Calculated properties

Task: estimate the transition-state theory on r2SCAN-D4//PBE0-D3(BJ) result for the gas-phase reaction WO2Cl2 + HF → WO2FCl + HCl (remark: not checked against measurements; the barrier from the reactants' complex may be much higher).
Answer: log10(k_obs/s⁻¹) under pseudo-first-order conditions, 100 Pa co-reactant, 200 °C -0.5, log10(k_obs/s⁻¹) under pseudo-first-order conditions, 100 Pa co-reactant, 300 °C 0.1 and log10(k_obs/s⁻¹) under pseudo-first-order conditions, 100 Pa co-reactant, 400 °C 0.5

Q: What does transition-state theory on ωB97M-V//PBE0-D3(BJ) give for the gas-phase reaction TiCp(OMe)3 + HF → TiCpF(OMe)2 + MeOH (remark: not checked against measurements; the reactants first form a complex; the barrier from the reactants' complex may be much higher)?
A: The log10(k_obs/s⁻¹) under pseudo-first-order conditions, 100 Pa co-reactant, 200 °C is 3.2, the log10(k_obs/s⁻¹) under pseudo-first-order conditions, 100 Pa co-reactant, 300 °C is 3.0 and the log10(k_obs/s⁻¹) under pseudo-first-order conditions, 100 Pa co-reactant, 400 °C is 2.8.

Task: estimate the transition-state theory on ωB97M-V//PBE0-D3(BJ) result for the gas-phase reaction SiH3(NMe2) + NH3 → SiH3(NH2) + HNMe2 (remark: not checked against measurements; the barrier from the reactants' complex may be much higher).
Answer: log10(k_obs/s⁻¹) under pseudo-first-order conditions, 100 Pa co-reactant, 200 °C -10.3, log10(k_obs/s⁻¹) under pseudo-first-order conditions, 100 Pa co-reactant, 300 °C -8.2 and log10(k_obs/s⁻¹) under pseudo-first-order conditions, 100 Pa co-reactant, 400 °C -6.7

Q: What does transition-state theory on ωB97M(2)//PBE0-D3(BJ) give for the gas-phase reaction Si(NMe2)4 + H2O → Si(NMe2)3(OH) + HNMe2 (remark: not checked against measurements; the barrier from the reactants' complex may be much higher)?
A: The log10(k_obs/s⁻¹) under pseudo-first-order conditions, 100 Pa co-reactant, 200 °C is -9.6, the log10(k_obs/s⁻¹) under pseudo-first-order conditions, 100 Pa co-reactant, 300 °C is -7.6 and the log10(k_obs/s⁻¹) under pseudo-first-order conditions, 100 Pa co-reactant, 400 °C is -6.1.